First-principles data

We ran r²SCAN on Tl2HgS2 (space group P-1) and found that its formation energy is -0.34 eV/atom. When HfTiSn2O6 (space group R3, no. 146) is calculated with an independent-particle absorption spectrum (r2SCAN, shifted to HSE06's gap), the calculated height of the onset of absorption above the band gap is 0.50 eV, the birefringence at 589 nm is 0.105 and the refractive index at 589 nm is 2.12. When barium metaniobate (BaNb2O6) (space group Pbcn, no. 60) (temperature: 300) is calculated with HSE06, the lattice thermal conductivity in HSE06 at 300 K in the best direction is 2.93 W/(m K), the mean lattice thermal conductivity with one isotope of each element at 300 K by the Boltzmann equation in HSE06 is 1.94 W/(m K), the share of the heat-carrying phonons' scattering that is by four-phonon collisions at 300 K by the Boltzmann equation in HSE06 is 12.6 %, the free path beyond which half of the heat is carried at 300 K by the Boltzmann equation in HSE06 is 8.4 nm, the lattice thermal conductivity along a at 300 K by the Boltzmann equation in HSE06 is 1.51 W/(m K) and the lattice thermal conductivity along b at 300 K by the Boltzmann equation in HSE06 is 1.34 W/(m K). We ran Eliashberg theory (on r2SCAN's linear response, with PBEsol's spin-orbit correction) on Nb3W (space group Fm-3m, no. 225) (spin-orbit: if heavy) and found that its coherence length without defects in r2SCAN, with any correction for spin-orbit coupling is 90 nm, its spread of the superconducting gap over the Fermi surface in r2SCAN, with any correction for spin-orbit coupling is 31 % and its product of λ and the phonons' mean square energy in r2SCAN, with any correction for spin-orbit coupling is 260 meV².